DFT results

r2SCAN+rVV10 run on NH2 adsorbed on bare Cu(100), coverage 0.99 per nm², intact finished: distortion energy of the surface on adsorption = 0.13 eV, deformation energy of the adsorbate = 0.02 eV, ΔE_int of the deformed adsorbate and slab = -3.02 eV, nonlocal correlation contribution to the adsorption energy (dispersion) = -0.14 eV, ΔZPE_ads = 0.19 eV, highest harmonic wavenumber of the adsorbate = 3545 cm-1